Calculated properties

RbLiSe (space group P4/nmm), +2.4% uniaxial strain along [100]
functional: PET-OMat-S+D3(BJ) (machine-learned potential)
remark: without LO-TO splitting
highest zone-center phonon frequency: 353 cm-1

Nb4PbSrO12 (space group P2/m)
functional: SevenNet-l3i5 (machine-learned potential)
remark: without LO-TO splitting
highest zone-center phonon frequency: 833 cm-1

C2Br3N (space group Cmc21), at 3 GPa
functional: evGW0@r2SCAN
calculated smallest direct gap: 5.565 eV

ZnCuTe2 (space group P3m1)
functional: SOGGA
density of states within about 0.2 eV of the Fermi level: 0.477 states/eV per atom
mean Fermi velocity: 4.938 10⁵ m/s

AlZn2PN4 (space group I-4)
functional: DFT (PBEsol)
static dielectric constant: 9.7

Hf2NaN3 (space group P-3m1)
functional: DD-PBE0
calculated band gap: 2.87 eV

WYN3 (space group Pmc21)
functional: DFT (r2SCAN)
onset of strong absorption (10 per μm): 2.805 eV
reflectance at 589 nm: 28.77 %
refractive index at 589 nm: 3.314
extinction coefficient at 589 nm: 0.003
refractive index at 193 nm: 2.245
extinction coefficient at 193 nm: 1.809

Ag10AuPt (space group Cm), +0.8% uniaxial strain along [010]
functional: DFT (r2SCAN)
longest distance from Au to its first shell of neighbours: 2.921 Å
mean transverse strain: -0.221 %

Sn4Ge2Se3Te3 (space group P2/m)
functional: DFT (r2SCAN)
shortest distance from Sn to its first shell of neighbours: 2.992 Å
longest distance from Sn to its first shell of neighbours: 3.170 Å

GdNiSb2 (space group P4/nmm)
functional: PET-OMat-S (machine-learned potential)
formation energy: -0.70 eV/atom

TiNa2F6 (space group P-31m)
functional: RPA@r2SCAN
remark: doubtful: it includes the strain energy of another functional's geometry
formation energy: -3.32 eV/atom

GaCe (space group Cmcm)
functional: optB88-vdW+SOC
net magnetic moment: 0.47 μB/atom